Relaxed structures from a DFT study of the reaction Si-H* + Ta(NtBu)(NEt2)3 → Si-Ta(NtBu)(NEt2)2* + HNEt2 (ligand exchange on a hydrogen-ended surface) on Si(100)-(2×1), with one H on each dimer atom

They can include metastable forms, forms that only their symmetry keeps from distorting, and reference structures, such as a clean host or a free molecule. Many lattices were held, and may come from another functional. Learned potentials proposed many of the starting structures, and made any amorphous part.

A slab (12 C, 52 H, 3 N, 56 Si and 1 Ta atoms), relaxed in r2SCAN+rVV10 with the first 32 atoms held:
124
Lattice="10.8715 0 0 0 10.8715 0 0 0 32.5" pbc="T T F"
H 0.806 0.806 6.005
H 6.239 0.804 6
H 1.912 1.912 6.005
H 7.35 1.914 6
H 3.524 3.524 6.005
H 8.957 3.522 6
H 4.63 4.63 6.005
H 10.068 4.632 6
H 0.804 6.239 6
H 6.242 6.242 6.005
H 7.348 7.348 6.005
H 1.914 7.35 6
H 3.522 8.957 6
H 8.959 8.959 6.005
H 4.632 10.068 6
H 10.066 10.066 6.005
Si 0 0 6.928
Si 5.436 0 6.928
Si 2.718 2.718 6.928
Si 8.154 2.718 6.928
Si 0 5.436 6.928
Si 5.436 5.436 6.928
Si 2.718 8.154 6.928
Si 8.154 8.154 6.928
Si 4.077 1.359 8.287
Si 9.513 1.359 8.287
Si 1.359 4.077 8.287
Si 6.795 4.077 8.287
Si 4.077 6.795 8.287
Si 9.513 6.795 8.287
Si 1.359 9.513 8.287
Si 6.795 9.513 8.287
Si 8.129 0.028 9.641
Si 5.462 2.692 9.642
Si 10.848 2.739 9.639
Si 8.177 5.409 9.645
Si 2.698 5.457 9.64
Si 0.021 8.133 9.639
Si 5.413 8.176 9.639
Si 2.744 10.848 9.644
Si 1.354 1.357 10.912
Si 4.081 4.074 10.912
Si 6.793 6.797 10.913
Si 9.512 9.519 10.908
Si 6.797 1.362 11.089
Si 9.506 4.06 11.083
Si 1.359 6.794 11.07
Si 4.09 9.516 11.082
Si 10.862 0.007 12.229
Si 2.716 2.716 12.22
Si 5.442 5.43 12.228
Si 8.144 8.171 12.217
Si 8.159 2.7 12.508
Si 10.868 5.428 12.458
Si 2.721 8.157 12.461
Si 5.454 10.869 12.494
Si 3.997 1.431 13.713
Si 1.425 3.998 13.705
Si 6.723 4.153 13.737
Si 4.151 6.724 13.7
Si 9.435 6.873 13.67
Si 6.913 9.459 13.748
Si 1.283 9.585 13.694
Si 9.574 1.238 13.759
Si 2.202 0.5 14.921
Si 0.505 2.207 14.925
Si 4.894 3.244 14.917
Si 3.203 4.949 14.917
Si 7.652 5.974 14.913
Si 5.939 7.661 14.906
Si 10.365 8.646 14.888
Si 8.671 10.349 15.084
H 10.8 8.169 16.228
H 2.572 0.113 16.316
H 0.168 2.593 16.326
H 5.209 2.875 16.33
H 2.835 5.319 16.318
H 8.063 5.663 16.314
H 5.553 8.013 16.302
H 8.621 3.399 16.686
H 7.289 2.273 16.77
H 5.848 0.623 16.891
H 4.861 10.099 17.203
C 8.017 2.816 17.4
Ta 8.366 10.83 17.711
C 5.459 10.868 17.715
H 6.556 4.367 17.753
H 1.135 9.024 17.771
H 3.837 1.391 17.998
N 8.875 1.833 18.052
H 10.143 7.292 18.116
C 7.264 3.763 18.326
N 6.601 10.248 18.39
H 10.204 3.379 18.529
H 6.123 7.505 18.523
C 4.559 0.841 18.607
N 9.561 9.863 18.588
H 4.572 8.341 18.687
H 10.82 1.749 18.784
H 7.95 4.449 18.829
C 1.045 9.308 18.821
C 9.932 2.38 18.899
H 1.296 10.369 18.911
H 6.709 3.208 19.086
H 5.146 1.562 19.183
C 10.117 7.578 19.169
C 5.523 8.133 19.186
H 3.993 0.221 19.307
C 10.491 9.058 19.334
H 1.768 8.728 19.405
H 9.106 7.402 19.548
C 6.276 9.409 19.539
H 10.814 6.941 19.723
H 7.221 9.15 20.022
H 5.302 7.566 20.096
H 5.696 9.988 20.272
C 9.56 2.449 20.376
H 8.732 3.136 20.558
H 9.263 1.458 20.73
C 10.415 9.445 20.816
H 10.418 2.783 20.969
H 10.707 10.489 20.952
H 9.398 9.318 21.195
H 0.216 8.817 21.409

A slab (12 C, 52 H, 3 N, 56 Si and 1 Ta atoms), relaxed in r2SCAN+rVV10 with the first 32 atoms held:
124
Lattice="10.8715 0 0 0 10.8715 0 0 0 32.5" pbc="T T F"
H 0.806 0.806 6.005
H 6.239 0.804 6
H 1.912 1.912 6.005
H 7.35 1.914 6
H 3.524 3.524 6.005
H 8.957 3.522 6
H 4.63 4.63 6.005
H 10.068 4.632 6
H 0.804 6.239 6
H 6.242 6.242 6.005
H 7.348 7.348 6.005
H 1.914 7.35 6
H 3.522 8.957 6
H 8.959 8.959 6.005
H 4.632 10.068 6
H 10.066 10.066 6.005
Si 0 0 6.928
Si 5.436 0 6.928
Si 2.718 2.718 6.928
Si 8.154 2.718 6.928
Si 0 5.436 6.928
Si 5.436 5.436 6.928
Si 2.718 8.154 6.928
Si 8.154 8.154 6.928
Si 4.077 1.359 8.287
Si 9.513 1.359 8.287
Si 1.359 4.077 8.287
Si 6.795 4.077 8.287
Si 4.077 6.795 8.287
Si 9.513 6.795 8.287
Si 1.359 9.513 8.287
Si 6.795 9.513 8.287
Si 8.128 0.031 9.639
Si 5.462 2.692 9.641
Si 10.849 2.738 9.64
Si 8.179 5.407 9.647
Si 2.699 5.456 9.639
Si 0.021 8.133 9.637
Si 5.412 8.176 9.638
Si 2.741 10.85 9.648
Si 1.353 1.359 10.921
Si 4.079 4.07 10.913
Si 6.792 6.795 10.909
Si 9.515 9.525 10.902
Si 6.798 1.366 11.088
Si 9.51 4.057 11.087
Si 1.359 6.793 11.067
Si 4.089 9.516 11.082
Si 10.856 0.009 12.238
Si 2.716 2.718 12.231
Si 5.443 5.424 12.225
Si 8.146 8.178 12.201
Si 5.453 0.002 12.49
Si 8.162 2.698 12.514
Si 0.004 5.426 12.46
Si 2.717 8.154 12.459
Si 9.438 6.883 13.649
Si 4.002 1.433 13.719
Si 1.429 3.998 13.723
Si 6.729 4.156 13.739
Si 4.145 6.715 13.69
Si 6.918 9.467 13.732
Si 1.283 9.585 13.695
Si 9.566 1.233 13.781
Si 2.204 0.499 14.924
Si 0.501 2.204 14.941
Si 4.918 3.232 14.934
Si 3.22 4.939 14.931
Si 7.655 5.997 14.889
Si 5.937 7.665 14.867
Si 10.358 8.65 14.88
Si 8.653 10.347 15.113
H 10.799 8.153 16.207
H 2.577 0.111 16.32
H 0.158 2.581 16.347
H 5.263 2.846 16.339
H 2.857 5.324 16.33
H 8.068 5.746 16.297
H 5.559 8.007 16.263
H 8.2 3.49 16.832
H 5.76 0.239 17.061
H 4.768 9.704 17.256
H 1.186 8.837 17.723
C 7.837 3.664 17.849
H 6.936 4.28 17.789
C 5.386 10.407 17.832
Ta 8.262 10.461 17.796
H 6.676 1.888 17.995
H 10.339 6.941 17.953
H 6.045 6.957 18.244
H 3.786 0.906 18.3
H 8.597 4.238 18.387
N 6.539 9.716 18.412
N 8.64 1.395 18.496
C 7.525 2.342 18.522
H 4.507 7.784 18.53
N 9.525 9.449 18.513
H 10.23 2.751 18.713
C 4.515 0.288 18.831
C 1.048 9.057 18.783
H 1.23 10.125 18.937
C 10.246 7.189 19.013
C 5.467 7.518 18.983
H 10.598 1.073 19.069
C 9.838 1.847 19.198
C 10.502 8.685 19.242
H 9.233 6.928 19.336
H 1.791 8.492 19.356
H 5.117 0.934 19.476
C 6.24 8.743 19.457
H 3.955 10.468 19.466
H 7.183 2.507 19.555
H 0.09 6.585 19.579
H 5.26 6.86 19.834
H 7.196 8.427 19.88
H 5.683 9.233 20.269
C 9.617 2.115 20.683
C 10.361 9.011 20.735
H 8.96 2.972 20.853
H 10.544 10.074 20.91
H 9.353 8.774 21.086
H 9.174 1.241 21.168
H 10.572 2.334 21.169
H 0.209 8.432 21.324

A slab (12 C, 52 H, 3 N, 56 Si and 1 Ta atoms), relaxed in r2SCAN+rVV10 with the first 32 atoms held:
124
Lattice="10.8715 0 0 0 10.8715 0 0 0 32.5" pbc="T T F"
H 0.806 0.806 6.005
H 6.239 0.804 6
H 1.912 1.912 6.005
H 7.35 1.914 6
H 3.524 3.524 6.005
H 8.957 3.522 6
H 4.63 4.63 6.005
H 10.068 4.632 6
H 0.804 6.239 6
H 6.242 6.242 6.005
H 7.348 7.348 6.005
H 1.914 7.35 6
H 3.522 8.957 6
H 8.959 8.959 6.005
H 4.632 10.068 6
H 10.066 10.066 6.005
Si 0 0 6.928
Si 5.436 0 6.928
Si 2.718 2.718 6.928
Si 8.154 2.718 6.928
Si 0 5.436 6.928
Si 5.436 5.436 6.928
Si 2.718 8.154 6.928
Si 8.154 8.154 6.928
Si 4.077 1.359 8.287
Si 9.513 1.359 8.287
Si 1.359 4.077 8.287
Si 6.795 4.077 8.287
Si 4.077 6.795 8.287
Si 9.513 6.795 8.287
Si 1.359 9.513 8.287
Si 6.795 9.513 8.287
Si 8.126 0.028 9.639
Si 5.463 2.691 9.639
Si 10.85 2.74 9.641
Si 8.179 5.407 9.647
Si 2.697 5.456 9.638
Si 0.022 8.133 9.636
Si 5.414 8.177 9.639
Si 2.741 10.85 9.649
Si 1.353 1.36 10.922
Si 4.08 4.07 10.908
Si 6.796 6.797 10.912
Si 9.512 9.52 10.901
Si 6.795 1.362 11.086
Si 9.51 4.06 11.087
Si 1.359 6.795 11.066
Si 4.091 9.517 11.083
Si 10.847 0.012 12.231
Si 2.726 2.714 12.229
Si 5.437 5.429 12.219
Si 8.154 8.17 12.212
Si 5.455 -0.001 12.497
Si 8.158 2.697 12.506
Si 0.003 5.432 12.461
Si 2.718 8.156 12.457
Si 4.006 1.432 13.732
Si 1.435 4.003 13.706
Si 6.724 4.156 13.72
Si 4.146 6.718 13.694
Si 9.444 6.88 13.676
Si 6.924 9.461 13.735
Si 1.278 9.59 13.68
Si 9.557 1.233 13.777
Si 2.189 0.502 14.914
Si 0.497 2.215 14.911
Si 4.923 3.242 14.934
Si 3.216 4.941 14.93
Si 7.649 5.977 14.892
Si 5.943 7.661 14.874
Si 10.369 8.663 14.891
Si 8.651 10.348 15.122
H 10.846 8.206 16.223
H 2.517 0.102 16.316
H 0.155 2.614 16.305
H 5.297 2.882 16.34
H 2.843 5.323 16.327
H 8.031 5.672 16.297
H 5.577 8.013 16.272
H 5.809 0.41 16.877
H 8.696 3.326 16.977
H 4.643 10.002 16.977
C 5.283 10.636 17.609
H 10.076 6.741 17.663
Ta 8.124 10.332 17.797
H 3.826 1.327 17.928
H 6.884 1.927 17.921
H 7.539 4.283 17.922
C 8.308 3.509 17.984
H 0.912 8.635 18.074
H 5.134 7.236 18.217
N 6.283 9.817 18.293
H 0.504 0.857 18.366
C 4.42 0.628 18.522
H 0.212 2.591 18.513
H 3.852 8.422 18.487
C 7.717 2.239 18.568
H 9.123 3.896 18.6
N 9.189 9.139 18.553
N 8.666 1.135 18.683
C 9.791 6.797 18.715
H 8.734 6.53 18.795
C 4.728 7.947 18.939
H 3.725 0.017 19.104
C 0.216 1.649 19.063
C 0.624 8.602 19.127
H 5.037 1.201 19.22
H 10.383 6.066 19.277
C 10.019 8.207 19.271
C 5.78 8.962 19.364
H 7.277 2.449 19.557
H 1.263 7.878 19.641
H 0.798 9.59 19.563
C 9.725 1.345 19.672
H 0.976 1.709 19.849
H 4.383 7.388 19.814
H 6.644 8.442 19.783
H 5.37 9.589 20.171
H 9.805 0.442 20.284
H 9.427 2.163 20.345
C 9.632 8.23 20.756
H 8.589 7.932 20.886
H 9.756 9.233 21.172
H 10.263 7.54 21.324

A slab (12 C, 52 H, 3 N, 56 Si and 1 Ta atoms), relaxed in r2SCAN+rVV10 with the first 32 atoms held:
124
Lattice="10.8715 0 0 0 10.8715 0 0 0 32.5" pbc="T T F"
H 0.806 0.806 6.006
H 6.239 0.804 6
H 1.912 1.912 6.006
H 7.35 1.914 6
H 3.524 3.524 6.006
H 8.957 3.522 6
H 4.63 4.63 6.006
H 10.068 4.632 6
H 0.804 6.239 6
H 6.242 6.242 6.006
H 7.348 7.348 6.006
H 1.914 7.35 6
H 3.522 8.957 6
H 8.959 8.959 6.006
H 4.632 10.068 6
H 10.066 10.066 6.006
Si 0 0 6.928
Si 5.436 0 6.928
Si 2.718 2.718 6.928
Si 8.154 2.718 6.928
Si 0 5.436 6.928
Si 5.436 5.436 6.928
Si 2.718 8.154 6.928
Si 8.154 8.154 6.928
Si 4.077 1.359 8.287
Si 9.513 1.359 8.287
Si 1.359 4.077 8.287
Si 6.795 4.077 8.287
Si 4.077 6.795 8.287
Si 9.513 6.795 8.287
Si 1.359 9.513 8.287
Si 6.795 9.513 8.287
Si 8.126 0.03 9.639
Si 5.463 2.691 9.642
Si 10.851 2.738 9.641
Si 8.179 5.408 9.648
Si 2.699 5.455 9.639
Si 0.02 8.134 9.639
Si 5.414 8.177 9.638
Si 2.742 10.85 9.649
Si 1.354 1.36 10.924
Si 4.079 4.068 10.913
Si 6.794 6.798 10.91
Si 9.51 9.523 10.904
Si 6.796 1.361 11.091
Si 9.511 4.056 11.086
Si 1.36 6.793 11.066
Si 4.093 9.518 11.084
Si 10.851 0.01 12.234
Si 2.721 2.714 12.238
Si 5.442 5.426 12.22
Si 8.143 8.177 12.212
Si 8.162 2.694 12.511
Si 0.004 5.426 12.459
Si 2.721 8.154 12.455
Si 5.456 10.869 12.503
Si 4.006 1.431 13.737
Si 1.43 4 13.721
Si 6.73 4.156 13.726
Si 4.149 6.715 13.69
Si 9.442 6.879 13.656
Si 1.282 9.585 13.681
Si 9.563 1.23 13.783
Si 6.92 9.462 13.755
Si 2.191 0.496 14.92
Si 0.497 2.207 14.935
Si 4.925 3.244 14.935
Si 3.219 4.943 14.93
Si 7.659 5.982 14.891
Si 5.94 7.65 14.884
Si 10.37 8.648 14.878
Si 8.667 10.341 15.127
H 10.833 8.159 16.2
H 2.523 0.091 16.319
H 0.156 2.586 16.341
H 5.301 2.892 16.341
H 2.854 5.328 16.329
H 8.068 5.704 16.294
H 5.55 7.965 16.286
H 4.846 10.212 16.661
H 6.024 0.606 16.88
H 8.255 3.462 16.913
C 5.415 10.74 17.443
H 10.281 6.845 17.788
H 1.042 8.872 17.799
Ta 8.164 10.404 17.785
H 3.955 1.411 17.851
C 8.005 3.659 17.96
H 7.173 4.368 17.984
N 6.315 9.794 18.106
H 6.676 2.017 18.206
H 4.749 8.428 18.219
H 6.898 7.127 18.251
C 4.459 0.598 18.379
H 8.865 4.143 18.429
N 8.613 1.31 18.533
N 9.331 9.272 18.504
H 10.339 2.507 18.637
C 7.609 2.369 18.653
C 5.604 8.752 18.833
H 3.688 10.79 18.751
C 10.15 7 18.861
C 0.855 8.952 18.872
H 10.572 0.805 18.981
H 9.157 6.641 19.138
H 4.991 1.014 19.239
C 9.897 1.645 19.155
C 6.475 7.56 19.162
C 10.305 8.484 19.219
H 1.001 9.994 19.17
H 0.027 6.402 19.392
H 1.594 8.339 19.4
H 7.383 2.558 19.712
H 5.885 6.794 19.675
H 7.304 7.853 19.807
H 5.176 9.168 19.758
C 9.807 1.937 20.649
C 10.082 8.672 20.726
H 9.273 2.868 20.857
H 9.077 8.354 21.013
H 10.2 9.725 20.997
H 10.812 2.037 21.067
H 9.295 1.124 21.17
H 10.808 8.083 21.296

A slab (12 C, 52 H, 3 N, 56 Si and 1 Ta atoms), relaxed in r2SCAN+rVV10 with the first 32 atoms held:
124
Lattice="10.8715 0 0 0 10.8715 0 0 0 32.5" pbc="T T F"
H 0.806 0.806 6.005
H 6.239 0.804 6
H 1.912 1.912 6.005
H 7.35 1.914 6
H 3.524 3.524 6.005
H 8.957 3.522 6
H 4.63 4.63 6.005
H 10.068 4.632 6
H 0.804 6.239 6
H 6.242 6.242 6.005
H 7.348 7.348 6.005
H 1.914 7.35 6
H 3.522 8.957 6
H 8.959 8.959 6.005
H 4.632 10.068 6
H 10.066 10.066 6.005
Si 0 0 6.928
Si 5.436 0 6.928
Si 2.718 2.718 6.928
Si 8.154 2.718 6.928
Si 0 5.436 6.928
Si 5.436 5.436 6.928
Si 2.718 8.154 6.928
Si 8.154 8.154 6.928
Si 4.077 1.359 8.287
Si 9.513 1.359 8.287
Si 1.359 4.077 8.287
Si 6.795 4.077 8.287
Si 4.077 6.795 8.287
Si 9.513 6.795 8.287
Si 1.359 9.513 8.287
Si 6.795 9.513 8.287
Si 8.127 0.02 9.642
Si 5.46 2.688 9.638
Si 10.851 2.741 9.638
Si 8.175 5.418 9.648
Si 2.69 5.46 9.636
Si 0.018 8.131 9.636
Si 5.417 8.179 9.644
Si 2.752 10.846 9.646
Si 1.362 1.357 10.906
Si 4.073 4.071 10.896
Si 6.802 6.812 10.927
Si 9.502 9.502 10.912
Si 6.785 1.347 11.083
Si 9.51 4.071 11.077
Si 1.357 6.802 11.071
Si 4.099 9.519 11.094
Si 2.724 2.715 12.219
Si 5.427 5.435 12.199
Si 10.865 10.864 12.201
Si 8.149 8.173 12.269
Si 8.151 2.696 12.466
Si 10.866 5.444 12.465
Si 2.72 8.163 12.464
Si 5.46 10.862 12.53
Si 9.575 1.241 13.694
Si 3.99 1.434 13.733
Si 1.434 4.012 13.686
Si 6.704 4.14 13.672
Si 4.15 6.719 13.69
Si 9.441 6.868 13.729
Si 1.279 9.596 13.69
Si 6.935 9.47 13.824
Si 2.162 0.53 14.918
Si 0.462 2.236 14.865
Si 4.916 3.247 14.914
Si 3.214 4.942 14.914
Si 7.632 5.906 14.901
Si 5.934 7.63 14.921
Si 10.385 8.667 14.925
Si 8.722 10.424 15.123
H 10.866 2.641 16.214
H 2.49 0.144 16.32
H 5.314 2.919 16.314
H 2.84 5.322 16.311
H 7.976 5.44 16.279
H 5.496 7.941 16.32
H 10.859 8.236 16.28
H 5.141 0.309 16.78
H 7.456 8.498 17.242
H 8.634 7.213 17.295
H 1.664 2.133 17.734
C 4.862 0.323 17.839
Ta 8.859 10.651 17.825
C 8.095 7.923 17.939
H 4.044 10.486 17.987
H 4.483 1.321 18.075
H 6.411 2.624 18.171
H 0.39 3.218 18.314
N 10.278 0.676 18.427
H 6.496 6.538 18.354
N 7.251 0.723 18.471
N 9.06 8.833 18.54
H 6.287 9.751 18.494
C 1.111 2.455 18.619
H 8.112 2.599 18.596
H 1.849 10.628 18.729
C 6.047 10.8 18.704
C 7.147 2.137 18.825
C 7.208 7.156 18.909
H 10.111 7.128 19.135
H 0.171 8.617 19.136
C 0.406 1.271 19.286
H 1.817 2.907 19.323
C 10.064 8.197 19.384
H 7.806 6.493 19.539
C 1.456 0.21 19.642
H 6.65 7.833 19.563
H 5.77 10.83 19.768
H 2.288 0.66 20.195
C 6.781 2.396 20.282
H 9.87 2.55 20.334
H 1.016 10.297 20.262
H 5.76 2.08 20.511
H 6.847 3.466 20.496
C 10.591 1.763 20.567
C 9.793 8.379 20.872
H 7.464 1.868 20.954
H 10.058 0.942 21.053
H 9.737 9.444 21.113
H 8.847 7.919 21.165
H 0.458 2.165 21.268
H 10.594 7.932 21.468
